First-principles data

crystal & space group & case & theory & remark & work function [eV] \\
\hline
FTi & - & O$_{F}$ in a sheet, 1 in 18 & DFT-LDA & doubtful & 4.93 \\
Co$_{2}$Ir$_{3}$Ru$_{2}$ & C2/m & (0 0 1) facet, 15.6 Å film & r2SCAN meta-GGA & - & 5.35 \\
Mo$_{3}$Ti$_{4}$ & - & (10$\bar{1}$1)-oriented slab, about 11 Å thick ({433} on the underlying cubic axes), with Nb for the outermost Ti & BEEF-vdW & - & 3.65 \\
AlGa$_{2}$La$_{4}$ & R$\bar{3}$m & (10$\bar{1}$1) facet, 4.4 Å film & r2SCAN meta-GGA & - & 2.35 \\
InSSc$_{2}$ & R3m & (11$\bar{2}$0) facet, 3.5 Å film & rev-vdW-DF2 & - & 3.59 \\
Pd$_{3}$Se & Cmcm & (1 1 0) facet, 9.1 Å film & BLYP & - & 4.59 \\
Cs2TcBr6 & Fm-3m & (110) surface, 7.4 Å film & optB88-vdW & - & 5.53 \\
Ca$_{2}$PdPt & Fm$\bar{3}$m & (1 1 0) facet, 4.9 Å film & BEEF-vdW & - & 3.19 \\